## InGaZnO₄ (IGZO) [P2/m], aluminum–fluorine defect pair (Al_Ga–Fᵢ), ordered-cation model, N↑ − N↓ equivalent to 1 μB at q = 0 and 0 μB at q = -1
HISS results
remark: this method missed its lab check
acceptor ionization energy (-/0): 1.54 eV
(-/0) level's depth below the conduction band minimum: 2.51 eV

## GaAs (gallium arsenide), iridium substitutional on gallium (Ir_Ga), total magnetic moment 2 μB for q = 0 and 3 μB for q = -1
DD-r²SCAN results
remark: the spin is unsure
configuration coordinate displacement ΔQ for the 0/-1 transition: 2.24 amu^½ Å
ΔR_max between charge states 0 and -1: 0.09 Å

## Bi₃SbTe₆ [R3̄m], tantalum interstitial (Taᵢ), chemically ordered alloy
r²SCAN+rVV10 with HSE06 band edges results
remark: a charge may not be stable; a lower state may be missing; this method missed its lab check on levels
0–0 transition energy for hole capture starting from charge state +2: 0.41 eV
Franck–Condon relaxation energy on hole trapping by the +2 charge state: 0.13 eV
300 K emission peak width (FWHM) for capture of a VBM hole by the +2 charge state: 0.19 eV

## α-cristobalite SiO₂(101) with a single-silanol density of 4.9 nm⁻², band of the bend of OH bonded to Si (mixed with the motion of the slab's own bonds; Si-O stretch of OH bonded to Si; 2 modes per cell) at the reacting site before the step O-HfCl3* + H2O → O-HfCl2(OH)* + HCl (earlier: HfCl4 binds at O-H and loses Cl as HCl), simulation cell of 1.6 nm²
r²SCAN+rVV10 results
remark: less sure, as it couples to atoms that were held
contribution of the assigned motion to the band: 65 %

## AlN(0001), with three F for every four top Al atoms, Al atom (bonded to 2 C and Cl, and to F of the surface) of intact adsorbed AlMe2Cl, coverage 1.00 per nm²
r²SCAN on r²SCAN+rVV10 geometries results
remark: the slab has an unscreened polarization field; at best metastable, as a reacted form is lower; a bond of the surface opens
ground-state partial charge on Al from Bader analysis: 2.37 e
final-state partial charge on Al from Bader analysis, including the charge of the core hole: 2.52 e
increase in the adsorbate's Bader electron population with the core hole (an overestimate of the charge transfer): 0.20

## Mo2N [I41/amd], free-standing 0.21 nm thick (100) film, 1 atomic layer, 300 K, current along [010]
PBEsol on rescaled r²SCAN geometries results
remark: not checked against measurements
ballistic Landauer conductance per unit width at μ − EF = -0.2 eV: 5.38 G₀/nm
ballistic Landauer conductance per unit width at μ − EF = -0.1 eV: 5.41 G₀/nm
ballistic Landauer conductance per unit width at μ − EF = +0.1 eV: 3.29 G₀/nm
ballistic Landauer conductance per unit width at μ − EF = +0.2 eV: 2.78 G₀/nm

## TaBr₅ adsorbed on Si-terminated TaSi₂(101̄2) precovered with 13.8 H per nm², A = 1.53 nm²
RPBE//rev-vdW-DF2 results
remark: the same calculation in rev-vdW-DF2 missed its lab check on clean surfaces; it may split as it lands; an adsorbed state may be short-lived; the clean surface was searched harder than the layer; it binds differently on the clean surface
E_ads − E_ads(clean surface), positive if weaker: 0.57 eV

## surface-bound AlClF on aluminum-terminated NiAl(100)
optB88-vdW//rev-vdW-DF2 results
remark: the same calculation in rev-vdW-DF2 missed its lab check
ΔE_form (ref. Al(s), HCl(g), HF(g), H₂(g)): -4.25 eV

## ordered Mg₀.₁₂₅Zn₀.₈₇₅Se [F4̄3m], zirconium substitutional on zinc (Zr_Zn), chemically ordered alloy, 4b site, 4 Se neighbors, mean bond length 2.47 Å
r²SCAN with HSE06 band edges results
0–0 transition energy for hole capture starting from charge state +1: 1.43 eV
Franck–Condon relaxation energy on hole trapping by the +1 charge state: 0.36 eV
average vibrational quantum for hole capture by a center of charge +1: 25 meV
lower-bound Huang-Rhys factor for capture of a hole by the defect with charge +1: 14.8
classical barrier for nonradiative hole capture in charge state +1: 0.79 eV
300 K emission peak width (FWHM) for capture of a VBM hole by the +1 charge state: 0.33 eV

## MoCl5 adsorbed on hydroxylated bixbyite In2O3(111), with 3.4 bridging OH per nm², coverage 0.56 per nm², reacted: split into MoOCl4 (with O from the surface, on In and O) and Cl (on In), 1 Mo-Cl bond opened
r²SCAN+rVV10 results
remark: not checked against measurements; other products may be lower
ΔE_ads, reactive, from the gas phase (exothermic < 0): -4.29 eV

## gaseous CF3OCF3, name: bis(trifluoromethyl) ether
G0W0@ωB97X-D3(BJ)//ωB97X-D3(BJ) results
remark: not checked against measurements
electron binding energy of occupied level 9, numbered downward from the highest with degenerate levels taken together: 21.4 eV
electron binding energy of occupied level 10, numbered downward from the highest with degenerate levels taken together: 22.0 eV
electron binding energy of occupied level 11, numbered downward from the highest with degenerate levels taken together: 22.7 eV
electron binding energy of occupied level 12, numbered downward from the highest with degenerate levels taken together: 24.0 eV
electron binding energy of occupied level 13, numbered downward from the highest with degenerate levels taken together: 26.1 eV
electron binding energy of occupied level 14, numbered downward from the highest with degenerate levels taken together: 34.7 eV

## fluorinated alpha-Al₂O₃(0001), 10.2 F/nm², reaction Al* + 3 F* + CH3OH(g) → Al vacancy + AlF2(OCH3)(g) + HF(g) at a top Al atom (originally bonded to 3 F and 3 O), on a reconstructed surface, cell area 1.37 nm²
HSE06-D3(BJ)//r²SCAN+rVV10 results
remark: r2SCAN+rVV10 missed its lab check on which materials etch; the surface has many rebuilt forms, and lower ones may exist
ΔE_rxn per atom removed (overall reaction): 5.02 eV